Calculated properties

rSCAN gives Tl2InN3O6 (C2) (remark: doubtful: the cell and its end members may not have kept one structure) an energy of mixing ΔE_mix (reference states: TlNO2 and InNO2, both in space group P3121) of -1.582 meV per atom.